Calculated properties

SOGGA gives the (100) surface of WAl [P4/nmm] (13.0 Å film) a density of states within about 0.2 eV of the Fermi energy of 0.538 states/eV per atom.
HSE06 predicts that Pb substituting for In (site 6 of 6) in In6GaAs7 [Cm] (1 in 18) has a calculated energy separation between the highest filled and lowest empty states of 0.000 eV.
PET-OMAD-S (machine-learned potential) gives the (001) surface plane of RuPS [P21/c, monoclinic] (film 8.1 angstroms in thickness) a surface formation energy of 1.05 J/m^2.
SevenNet-0 (machine-learned potential) predicts that a neutral Fe-on-Ga antisite in FeGaAl [I4mm] (27-atom cell, from the pure elements) has a defect formation energy of -0.07 eV.
PET-OMat-S (machine-learned potential) predicts that a Ta substitutional on W (TaW) (next to 9 Al and 3 Cu) in Al8CuAgW2 [P312, trigonal] (1-in-6 replacement) has an energy of substitution of -0.22 eV.
PBEsol predicts that a neutral Zn-on-Bi antisite in AgZnBi [C2/m] (24-atom cell) (remark: doubtful: a reported test of magnetic order or of stability may not show what is said of it) has a mean outward NN displacement Δr around the defect of -0.018 Å and a largest host-atom relaxation distance of 0.395 Å.
r2SCAN predicts that a neutral native As interstitial (As_i) in Ga5In2PAs6 [R3m, rhombohedral] (42 atoms per supercell) (remark: doubtful) has a net spin magnetisation per cell of 0.333 μB and a largest local spin magnetic moment μ_spin of 0.058 μB.
r2SCAN predicts that the (010) surface plane of SnIn2TeO8 [Cmmm, orthorhombic] (film 3.5 angstroms in thickness) has a VBM depth below vacuum of 6.77 eV.
CHGNet 0.3.0 (machine-learned potential) gives the (010) surface plane of Ti3C2O [C2/m, monoclinic] (film 13.6 angstroms in thickness) a surface formation energy of 1.49 J/m^2.
HISS+SOC gives B4PAs2Sb [R3m, rhombohedral] an electron effective mass of 0.29 m_e.
PBEsol gives a (111) thin film of GaTi3 (~9 Å thick, outermost Ga replaced by Au) a mean nearest-neighbor separation of 2.734 Å, an out-of-plane distance between the outermost atoms of 6.870 Å and a substituent–host nearest-neighbor distance in the film of 2.809 Å.
LDA predicts that a nanosheet of alpha-MgCl2 [R-3m, rhombohedral] (N = 2 layers) has a hole eff. mass (directional harmonic avg.) of 6.521 m_e.